Simulation summary

- vanadium dioxide(R), Bi_V, 1 in 8: HSE06 hybrid DFT total spin magnetic moment of the cell 6 μ_B, largest on-site spin moment 0.838 μ_B
- ScInN2 [Pmmn], neutral N vacancy (next to 4 In and 2 Sc), 32-atom cell: r2SCAN meta-GGA (remark: doubtful) total spin magnetic moment of the cell 0.185 μ_B, largest on-site spin moment 0.019 μ_B
- monoclinic hafnium oxide, Cu_Hf, 1 in 8: revPBE total spin magnetic moment of the cell 1.005 μ_B, largest on-site spin moment 0.356 μ_B
- Ga2AlN3 [P3m1], V_Al^{0} (site 1 of 2), 36-atom cell: DFT (PBE) (remark: doubtful) total spin magnetic moment of the cell 2.991 μ_B
- orthorhombic strontium hydride, La_Sr, 1 in 8: PBE+D3(BJ) (remark: doubtful) total spin magnetic moment of the cell 0.224 μ_B, largest on-site spin moment 0.027 μ_B
- 3C-aluminum nitride, Se_N, 1 in 16: PBE+D3(BJ) (remark: doubtful) total spin magnetic moment of the cell 0.344 μ_B, largest on-site spin moment 0.052 μ_B
- Al5PAs4 [R3m], neutral P interstitial, 30-atom cell: PBEsol+D3 (remark: doubtful) total spin magnetic moment of the cell 0.228 μ_B, largest on-site spin moment 0.063 μ_B
- ordered GaAs0.75P0.25 [P-43m], V_P^{0}, 32-atom cell: PBE+D3 (remark: doubtful) total spin magnetic moment of the cell 0.000 μ_B, largest on-site spin moment 0.000 μ_B